Crystal, Space group, Theory, Remark, E_f [eV per atom]
AlIn3Ga4As6Sb2, Pm, DFT (LDA), doubtful: it includes the strain energy of another functional's geometry, -0.24
LaPt4CuGa2, "R-3m, #166", PET-OMat-S (machine-learned potential), -, -0.72